First-principles data

MnCoNi6 (#123), neutral nitrogen at an interstitial site, pure-element reservoirs, 32-atom supercell
functional: DFT-r2SCAN
remark: doubtful: it includes the strain energy of another functional's geometry
ΔE_f: 1.17 eV